Simulation summary

Calculations on titanium tantalum carbide (Ti₄Ta₂C₅) (#12) with r²SCAN yield a C_abs/V of a small sphere in water (400–700 nm) of 14 μm²/μm³ and a C_abs/V of a small sphere in water (700–1350 nm) of 5.7 μm²/μm³. With r2SCAN+rVV10, we obtain for potassium lead neptunium sulfide (K₃Pb₂NpS₆) (#12) an n-type DOS effective mass of 8.3 m0, a conduction-band effective DOS at 300 K of 6e+20 cm⁻³, a separation between the lowest conduction band and the next one of the same spin of 0.02 eV, a hole effective mass mp* of 2.5 m0, a hole density-of-states effective mass of 4.9 m0 and a 300 K effective density of valence-band states NV of 2.7e+20 cm⁻³. Calculations on the La-In compound La₃In₄ (#63) with r²SCAN yield an interband ε2 at 0.5 eV of 84, an interband ε2 at 0.75 eV of 43, an interband ε2 at 1 eV of 29, an interband ε2 at 1.25 eV of 23, an interband ε2 at 1.5 eV of 21 and an interband ε2 at 2 eV of 20. Calculations on francium zinc sulfide (Fr₂Zn₃S₄) (#72) with r2SCAN+rVV10 yield a 3d orbital population per Zn atom (occupied states) of 10, a centroid of the occupied Zn 3d PDOS (E_VBM = 0) of -5.84 eV, a 3p orbital population per S atom (occupied states) of 5.3 and a centroid of the occupied S 3p PDOS (E_VBM = 0) of -1.79 eV.